Simulation summary

HSE06 hybrid DFT predicts that a Hg_Al center in MgAu8Al2 (space group #2) (1 in 6) has an energy of substitution of 1.3 eV.
HSE06 hybrid DFT gives a C_P center (site 1 of 2) in ordered AlP0.5As0.5 (space group #146) (1 in 8) (remark: doubtful: it includes the strain energy of another functional's geometry) an energy of substitution of 2.8 eV.